Simulation summary

## β-Si3N4(0001) with 6.0 NH2 and 6.0 NH per nm², reaction N-SiH2(NHtBu)* + NH2 → N-SiH(NHtBu)* + NH3 (hydrogen abstraction by a radical; following N-H* + SiH2(NHtBu)2 → N-SiH2(NHtBu)* + tBuNH2; the grafted Si is bonded to one NH of the surface), 1.50 nm² cell
transition-state theory on HSE06-D3(BJ)//r2SCAN+rVV10 with a CCSD(T) cluster correction results
remark: not checked against measurements
log10 of the reaction rate per free site (s⁻¹) from the gas phase at 1 Torr and 100 °C: 2.1
log10 of the reaction rate per free site (s⁻¹) from the gas phase at 1 Torr and 200 °C: 2.3
log10 of the reaction rate per free site (s⁻¹) from the gas phase at 1 Torr and 300 °C: 2.5
log10 of the reaction rate per free site (s⁻¹) from the gas phase at 1 Torr and 400 °C: 2.6
decadic logarithm of the unimolecular rate constant (s⁻¹) for reaction of the adsorbed complex at 100 °C: 9.2
decadic logarithm of the unimolecular rate constant (s⁻¹) for reaction of the adsorbed complex at 200 °C: 9.8

## bare α-quartz SiO2(0001) reconstructed into surface Si–O–Si bridges, etch step (*O)SiF3 + H2O(g) → *OH + SiF3(OH)(g) (H2O breaking the last Si-O back bond; once the site has reacted with 3 HF), 1.44 nm² cell
transition-state theory on HSE06-D3(BJ)//r2SCAN+rVV10 results
remark: r2SCAN+rVV10 missed its lab check on barriers
log10 of the reaction rate per free site in s⁻¹ from the gas phase at 1 Torr and 25 °C: -10.8
log10 of the reaction rate per free site in s⁻¹ from the gas phase at 1 Torr and 250 °C: -5.3
log10 of the reaction rate per free site in s⁻¹ from the gas phase at 1 Torr and 600 °C: -2.3
decadic logarithm of the barrier-crossing rate constant in s⁻¹ from the adsorbed state at 25 °C: -8.8
decadic logarithm of the barrier-crossing rate constant in s⁻¹ from the adsorbed state at 250 °C: 0.1
decadic logarithm of the barrier-crossing rate constant in s⁻¹ from the adsorbed state at 600 °C: 4.9

## Cl-covered Ge(001)-2×1, reaction AsH3(g) + Cl* → AsH2* + HCl(g) (exchange with a surface group; the two bonds swap partners) at a surface Sn atom next to Ge, 2.56 nm² cell
transition-state theory on r2SCAN+rVV10 results
remark: not checked against measurements
log10 of the reaction rate per free site in s⁻¹ from the gas at 1 Torr and 300 °C: -3.3
log10 of the reaction rate per free site in s⁻¹ from the gas at 1 Torr and 400 °C: -2.5
log10 of the reaction rate per free site in s⁻¹ from the gas at 1 Torr and 500 °C: -1.9
log k (base 10, s⁻¹) referenced to the adsorbed state, T = 300 °C: 5.6

## clean InAs(111)B-2×2, reaction HCl(g) → Cl* + H* (dissociative adsorption) at two atoms of one trimer (bare As and bare As), 1.92 nm² cell
transition-state theory on HSE06-D3(BJ)//r2SCAN+rVV10 results
remark: r2SCAN+rVV10 missed its lab check on barriers; a lower path may exist
log10 of the reaction rate per free site in s⁻¹ from the gas at 1 Torr and 400 °C: -4.4
log10 of the reaction rate per free site in s⁻¹ from the gas at 1 Torr and 550 °C: -3.0
log10 of the reaction rate per free site in s⁻¹ from the gas at 1 Torr and 700 °C: -2.0
log k (base 10, s⁻¹) referenced to the adsorbed state, T = 400 °C: 2.2
log k (base 10, s⁻¹) referenced to the adsorbed state, T = 550 °C: 4.1
log k (base 10, s⁻¹) referenced to the adsorbed state, T = 700 °C: 5.3